{"formula": "hexagonal La2O3", "sg": "P-3m1", "case": "Zn on La's site, charge +2, spin 3/2, about C3v symmetry, nucleus: La with 7 O at 2.35 to 2.80 Å, 2.77 Å from the atom with the most spin, mean of 6 alike", "xc": "HSE06 hybrid DFT", "remark": "a lower, rearranged state exists; the ground state is unsure; the isotropic part lacks core polarization", "isotropic part of the ¹³⁹La hyperfine tensor [MHz]": -4.75, "lanthanum-139 axial hyperfine parameter b (with A∥ = a + 2b) [MHz]": -0.45}